DFT results

Task: estimate the r2SCAN+rVV10 result for a free-standing (011) film of 8 cation layers cut from non-polar orthorhombic (Pbcn) Hf0.5Zr0.5O2 (indexed on a 4.9 × 5.7 × 5.2 Å cell, Hf and Zr in alternate planes, with 2 H2O taken up on each face per 38 Å² cell) (remark: not checked against measurements; it may have no barrier to the lower form; sensitive to the arrangement of H; only metastable).
Answer: average bond length d_avg in cation layer 1 counted from the side where the vacuum level is higher 2.056 angstrom, average bond length d_avg in cation layer 2 counted from the side where the vacuum level is higher 2.086 angstrom, average bond length d_avg in cation layer 3 counted from the side where the vacuum level is higher 2.093 angstrom, average bond length d_avg in cation layer 4 counted from the side where the vacuum level is higher 2.086 angstrom, average bond length d_avg in cation layer 5 counted from the side where the vacuum level is higher 2.086 angstrom and average bond length d_avg in cation layer 6 counted from the side where the vacuum level is higher 2.091 angstrom

Q: What does r2SCAN+rVV10 give for a free-standing (011) film of 8 cation layers cut from polar orthorhombic (Pca21) ZrO2 (polar axis c, bare) (remark: not checked against measurements; it may have no barrier to the lower form; only metastable)?
A: The average nearest-neighbour bond length in cation plane 1 starting from the polarisation's positive face is 2.083 angstrom, the average nearest-neighbour bond length in cation plane 2 starting from the polarisation's positive face is 2.150 angstrom, the average nearest-neighbour bond length in cation plane 3 starting from the polarisation's positive face is 2.123 angstrom, the average nearest-neighbour bond length in cation plane 4 starting from the polarisation's positive face is 2.121 angstrom, the average nearest-neighbour bond length in cation plane 5 starting from the polarisation's positive face is 2.129 angstrom and the average nearest-neighbour bond length in cation plane 6 starting from the polarisation's positive face is 2.140 angstrom.